Calculated properties

At the r²SCAN level, CuAl2-type Zr$_{2}$Rh shows a theoretical density of 7.94 g cm⁻³, a cohesive energy (E$_{coh}$) of 6.19 eV/atom and an electronic density of states at the Fermi level N(E$_{F}$) of 1.345 per eV per atom.
At the r²SCAN level, Ni$_{9}$O$_{10}$ (P$\bar{1}$, triclinic) shows a theoretical density of 6.50 g cm⁻³, a formation energy with respect to competing phases of 34 meV per atom and a cohesive energy (E$_{coh}$) of 4.83 eV/atom.
According to r2SCAN+rVV10, SrCa2F6 (I4/mmm) has a theoretical density of 3.68 g cm⁻³, a formation energy with respect to competing phases of 14 meV per atom and a cohesive energy (E$_{coh}$) of 5.57 eV/atom.
According to r²SCAN, Y$_{6}$CoBi$_{2}$ (P$\bar{6}$2m, hexagonal) has a theoretical density of 6.63 g cm⁻³, a formation energy with respect to competing phases of 17 meV per atom, a cohesive energy (E$_{coh}$) of 4.33 eV/atom and an electronic density of states at the Fermi level N(E$_{F}$) of 0.54 per eV per atom.
At the r2SCAN+rVV10 level, PbTe$_{2}$ (I4/mcm, tetragonal) shows a theoretical density of 7.72 g cm⁻³, a formation energy with respect to competing phases of 51 meV per atom, a cohesive energy (E$_{coh}$) of 2.95 eV/atom and an electronic density of states at the Fermi level N(E$_{F}$) of 0.05 per eV per atom.
According to vdW-DF-cx, LiTl$_{3}$O$_{2}$ (C2/m, monoclinic) has a theoretical density of 9.29 g cm⁻³ and a formation energy with respect to competing phases of 99 meV per atom.
At the r²SCAN level, Ti4CO (I-4m2) shows a theoretical density of 4.72 g cm⁻³, a formation energy with respect to competing phases of 37 meV per atom, a cohesive energy (E$_{coh}$) of 6.22 eV/atom and an electronic density of states at the Fermi level N(E$_{F}$) of 0.46 per eV per atom.
At the r²SCAN level, MnGa$_{7}$Al$_{24}$N$_{32}$ (Cm, monoclinic) shows a theoretical density of 3.99 g cm⁻³, a formation energy with respect to competing phases of 25 meV per atom and a cohesive energy (E$_{coh}$) of 5.46 eV/atom.
According to r²SCAN, LuCuO$_{2}$ (R$\bar{3}$m, rhombohedral) has a theoretical density of 9.56 g cm⁻³ and a cohesive energy (E$_{coh}$) of 5.74 eV/atom.
According to r2SCAN+rVV10, Sr$_{2}$Mg$_{17}$ (R$\bar{3}$m, rhombohedral) has a theoretical density of 2.01 g cm⁻³, a cohesive energy (E$_{coh}$) of 1.88 eV/atom and an electronic density of states at the Fermi level N(E$_{F}$) of 0.455 per eV per atom.
According to r²SCAN, Ir$_{3}$Ge$_{4}$ (Pnma, orthorhombic) has a theoretical density of 12.89 g cm⁻³, a formation energy with respect to competing phases of 54 meV per atom, a cohesive energy (E$_{coh}$) of 5.56 eV/atom and an electronic density of states at the Fermi level N(E$_{F}$) of 0.12 per eV per atom.
According to r2SCAN+rVV10, Bi4SeS5 (R-3m) has a theoretical density of 6.70 g cm⁻³, a formation energy with respect to competing phases of 38 meV per atom and a cohesive energy (E$_{coh}$) of 3.24 eV/atom.
At the r²SCAN level, WMo3 (Fm-3m) shows a theoretical density of 12.47 g cm⁻³, a formation energy with respect to competing phases of 1 meV per atom, a cohesive energy (E$_{coh}$) of 6.22 eV/atom and an electronic density of states at the Fermi level N(E$_{F}$) of 0.53 per eV per atom.
According to r²SCAN, Mn$_{2}$FeGa$_{3}$ (Cmce, orthorhombic) has a theoretical density of 7.58 g cm⁻³, a formation energy with respect to competing phases of 6 meV per atom, a cohesive energy (E$_{coh}$) of 3.47 eV/atom and an electronic density of states at the Fermi level N(E$_{F}$) of 0.28 per eV per atom.
According to r²SCAN, UTaC2 (R-3m) has a theoretical density of 14.21 g cm⁻³, a formation energy with respect to competing phases of -78 meV per atom, a cohesive energy (E$_{coh}$) of 7.76 eV/atom and an electronic density of states at the Fermi level N(E$_{F}$) of 0.70 per eV per atom.
At the r²SCAN level, Mn$_{4}$Fe$_{3}$Al (P4/mmm, tetragonal) shows a theoretical density of 6.63 g cm⁻³, a formation energy with respect to competing phases of 86 meV per atom, a cohesive energy (E$_{coh}$) of 3.83 eV/atom and an electronic density of states at the Fermi level N(E$_{F}$) of 0.71 per eV per atom.
At the r²SCAN level, Mg$_{6}$Ir (Cmcm, orthorhombic) shows a theoretical density of 3.97 g cm⁻³, a formation energy with respect to competing phases of 42 meV per atom, a cohesive energy (E$_{coh}$) of 2.68 eV/atom and an electronic density of states at the Fermi level N(E$_{F}$) of 0.44 per eV per atom.
According to r²SCAN, GdPd$_{3}$ (Pm$\bar{3}$m, cubic) has a theoretical density of 11.34 g cm⁻³, a formation energy with respect to competing phases of -156 meV per atom, a cohesive energy (E$_{coh}$) of 4.93 eV/atom and an electronic density of states at the Fermi level N(E$_{F}$) of 0.26 per eV per atom.
According to HSE06, BaNdGaO$_{4}$ (P2$_{1}$2$_{1}$2$_{1}$, orthorhombic) has a theoretical density of 6.66 g cm⁻³ and a formation energy with respect to competing phases of 9 meV per atom.
According to r²SCAN, PdSc7B24O48 (P1) has a theoretical density of 2.66 g cm⁻³, a formation energy with respect to competing phases of 53 meV per atom and a cohesive energy (E$_{coh}$) of 6.72 eV/atom.
According to r²SCAN, CuPd$_{5}$Se$_{8}$ (F$\bar{4}$3m, cubic) has a theoretical density of 7.03 g cm⁻³, a formation energy with respect to competing phases of 21 meV per atom, a cohesive energy (E$_{coh}$) of 3.50 eV/atom and an electronic density of states at the Fermi level N(E$_{F}$) of 0.50 per eV per atom.
At the r2SCAN+rVV10 level, chalcopyrite CuInS$_{2}$ shows a theoretical density of 4.81 g cm⁻³, a formation energy with respect to competing phases of -33 meV per atom and a cohesive energy (E$_{coh}$) of 3.87 eV/atom. Experimentally, it has a density of 4.75 g/cm³ (chalcopyrite).
According to r²SCAN, LBO (LiB$_{3}$O$_{5}$) has a theoretical density of 2.48 g cm⁻³, a formation energy with respect to competing phases of -2 meV per atom and a cohesive energy (E$_{coh}$) of 6.40 eV/atom. In experiments on LiB3O5 (Pna21), the density is 2.474 g/cm³ (single crystal).
According to r²SCAN, NaSr2 (I4/mmm) has a theoretical density of 2.19 g cm⁻³, a formation energy with respect to competing phases of 18 meV per atom and an electronic density of states at the Fermi level N(E$_{F}$) of 0.75 per eV per atom.
At the r²SCAN level, CeNi5B2 (Immm) shows a theoretical density of 8.45 g cm⁻³, a formation energy with respect to competing phases of 39 meV per atom, a cohesive energy (E$_{coh}$) of 5.34 eV/atom and an electronic density of states at the Fermi level N(E$_{F}$) of 0.54 per eV per atom.
According to r²SCAN, Zn$_{2}$PtO$_{4}$ (Imma, orthorhombic) has a theoretical density of 8.26 g cm⁻³, a formation energy with respect to competing phases of 13 meV per atom and a cohesive energy (E$_{coh}$) of 4.05 eV/atom.
According to PBEsol, FeB-type HfSi (Pnma) has a theoretical density of 10.28 g cm⁻³, a formation energy with respect to competing phases of -78 meV per atom and an electronic density of states at the Fermi level N(E$_{F}$) of 0.20 per eV per atom. When it is measured, the density is 10.27 g/cm³ (FeB type).
According to PBEsol, L12 Ni3Ge (Pm-3m) has a theoretical density of 9.43 g cm⁻³, a formation energy with respect to competing phases of -50 meV per atom and an electronic density of states at the Fermi level N(E$_{F}$) of 0.51 per eV per atom.
At the r²SCAN level, Zr$_{3}$CuS (Cmcm, orthorhombic) shows a theoretical density of 6.39 g cm⁻³, a formation energy with respect to competing phases of 18 meV per atom, a cohesive energy (E$_{coh}$) of 5.59 eV/atom and an electronic density of states at the Fermi level N(E$_{F}$) of 0.97 per eV per atom.
According to r²SCAN, Rb$_{2}$CuTaS$_{4}$ (Fddd, orthorhombic) has a theoretical density of 3.95 g cm⁻³, a formation energy with respect to competing phases of -13 meV per atom and a cohesive energy (E$_{coh}$) of 4.43 eV/atom.
At the r²SCAN level, Gd2TeO6 (P212121) shows a theoretical density of 7.26 g cm⁻³, a formation energy with respect to competing phases of -129 meV per atom and a cohesive energy (E$_{coh}$) of 5.76 eV/atom.
According to r²SCAN, LiMgPO$_{4}$ (Pnma, orthorhombic) has a theoretical density of 3.01 g cm⁻³, a formation energy with respect to competing phases of -19 meV per atom and a cohesive energy (E$_{coh}$) of 5.35 eV/atom.